Formula & Symmetry & Method & Result \\
\hline
Hf2AlSi & #11 & r2SCAN & states at the Fermi level per eV per atom of its element (Hf 5d) 0.77; states at the Fermi level per eV per atom of its element (Al 3p) 0.13; states at the Fermi level per eV per atom of its element (Si 3p) 0.072 \\
Fe(C3H6O)2(SCN)2 & #2 & r2SCAN+rVV10 & formation energy -0.23 eV/atom \\